DFT results

HSE06 hybrid DFT run on GaN, Co_Ga, charge +1, spin 5/2, about C3v symmetry, nucleus: Ga with 4 N at 1.94 to 1.99 Å, 3.2 Å from the atom with the most spin, mean of 3 alike finished: e²qQ/h for ⁶⁹Ga = 16.9 MHz, quadrupole asymmetry parameter = 0.02, Voronoi spin population of the atom = 0.010 electrons, Np↑ − Np↓ in the atom's PAW sphere = 0.006 electrons, d contribution to the site's PAW-sphere spin magnetisation = 0.006 electrons
HSE06 hybrid DFT run on GaP, Hg_Ga, net spin 1 μB at charge 0 and 0 μB at charge -1 (remark: depends on the cell's size; such values missed their lab check) finished: full width at half maximum of the emission band at 0 K for electron capture at charge 0 = 0.11 eV
RPBE//r²SCAN+rVV10 run on clean Cu(111), reaction AlCl3 → AlCl2* + Cl* (dissociative adsorption), 0.88 nm² cell (remark: not checked against measurements) finished: pre-reaction adsorption energy, negative when bound = -0.18 eV, reaction energy from separated reactants to product = 0.00 eV
r²SCAN+rVV10 run on hydroxylated α-Al2O3 (0001) with a bridging OH density of 15.3 nm⁻², reaction O-H* + Ge(OEt)4 → O-Ge(OEt)3* + EtOH (first ligand exchange), 1.37 nm² cell finished: product bond length r(Ge–O) for the newly formed bond = 1.73 Å